Computed values

When SiCH2CHCH2* → CH2CHCH2* + Si* on the (111) face of CoSi2 terminated by Si is calculated with rev-vdW-DF2, the C-Si distance in the transition state (breaking bond) is 2.56 Å, the magnitude of the transition state's imaginary frequency (rigid slab) is 87 cm-1, the net Bader charge on the adsorbate in the transition state is -0.23 e and the zero-point correction to the forward barrier is -0.04 eV.